Computed values

formula & space group & case & method & result \\
\hline
Li2NaSb & Fm-3m, cubic & - & HSE06 hybrid DFT & calculated band gap 1.23 eV \\
Ca2HfO6Pb & P2_1/c, monoclinic & - & HSE06 hybrid DFT & calculated largest energy gap near the Fermi level 3.902 eV; calculated energy gap between occupied and unoccupied states 3.902 eV \\
Hf3Sb(110) & I-4, tetragonal & 15.7 Å thick layer & r2SCAN meta-GGA & surface energy 1.51 J m⁻² \\
As2CdNa4(11-20) & R-3m, rhombohedral & 5.1 Å thick layer & HISS & ionisation energy 3.57 eV \\
BeSTe2Zn2(10-10) & P6_3mc, hexagonal & 10.4 Å thick layer & GGA-PBEsol & calculated band gap 1.35 eV \\
GaMn6V5 & C2/m, monoclinic & Ta substituting for vanadium (site 2 of 3), 1 out of 10 & PBEsol+DMFT & maximum dynamically screened moment of a d shell in the paramagnetic state 0.684 μB; maximum equal-time d-shell moment 2.156 μB \\
ordered InGa0.5Al0.5S3 & C2/c, monoclinic & - & PET-OMAD-S (machine-learned potential) & heat of formation -0.69 eV per atom \\
ZnGa8Al2 & P4/mmm & neutral Al vacancy, 33-atom cell & r2SCAN meta-GGA & density of states N(E) averaged over approximately EF ± 0.4 eV 0.363 states/eV per atom \\